First-principles data

Compound, Space group, System, Method, Formation energy of the most stable exchange antisite pair [eV]
tetragonal CsMgSb, P4/nmm, elements: metals, r2SCAN, 4.11